Calculated properties

## In6P4SbAs (P2)
r²SCAN+rVV10 results
calculated largest eigenvalue gap in the neighborhood of the Fermi level: 0.445 eV
calculated ε(lowest unoccupied) − ε(highest occupied): 0.445 eV